First-principles data

Compound & Space group & Case & Functional & Result \\
\hline
BiNiO(AsO$_{4}$) & P2$_{1}$/c & (010) surface & r²SCAN+U & γ$_{surf}$ 0.7 J m-2 \\
Fe$_{2}$P$_{2}$O$_{7}$ & P2$_{1}$/c & - & r²SCAN+U & enthalpy of formation -2.2 eV/atom \\
GeNb$_{3}$Te$_{6}$ & Pnma & - & r²SCAN+D4 & calculated density 6.88 g/cm^3; energy above the lowest-energy combination of other phases -1 meV atom⁻¹; N(E$_{F}$) 0.32 per eV per atom \\
Fe-Co-Al compound Fe$_{14}$CoAl & Cmmm & - & r2SCAN meta-GGA & lowest antisite pair formation energy -0.19 eV \\
Dy-Tl compound Dy$_{5}$Tl$_{3}$ & P6$_{3}$/mcm & (11-22) surface & r2SCAN meta-GGA & work function 3.4 eV \\
YInS$_{3}$ (yttrium indium sulfide) & P2$_{1}$2$_{1}$2$_{1}$ & - & HSE06 hybrid DFT & computed direct band gap 2.68 eV; computed fundamental gap including spin–orbit effects 2.66 eV \\
TiMo$_{2}$AlC$_{2}$ MAX phase & - & - & r2SCAN meta-GGA & mean atomic volume 12 A^3/atom \\
inverse perovskite Pr$_{3}$SnN & - & - & r2SCAN meta-GGA & calculated density 7.14 g/cm^3; energy above the lowest-energy combination of other phases -23 meV atom⁻¹; N(E$_{F}$) 0.58 per eV per atom \\